crystal	space group	case	method	remark	result
orthorhombic ordered Ta₀.₁₈₇₅Nb₀.₈₁₂₅	Amm2, #38	-	r2SCAN	-	density of states within about 0.4 eV of the Fermi level 1.351 states/eV per atom
rhombohedral LiLa₂FeO₆	R-3, #148	substitutional Lu impurity at the La site, with 12.5% lutetium	PBEsol	not the ground state	net spin moment of the cell 12 μB; largest spin moment on one atom 2.222 μB